crystal & space group & case & functional & formation energy [eV per atom] & lab value \\
\hline
chromium gallium carbide MAX phase & - & treated as non-magnetic & r2SCAN meta-GGA & 0.0 & - \\
SnSe$_2$ (tin(IV) selenide) & I4/mcm, #140 & - & DFT (PBE) & -0.2 & SnSe2 (P-3m1): formation enthalpy -124.7 kJ/mol, or -0.4308 eV/atom (298 K) \\